First-principles data

| Formula | Case | Theory | VBM depth below vacuum [eV] | observed |
|---|---|---|---|---|
| 2H-gallium phosphide | (10$\bar{1}$0) surface plane, 13.4 Å slab | WC | 5.26 | GaP (F-43m): ionisation energy 6.01 eV |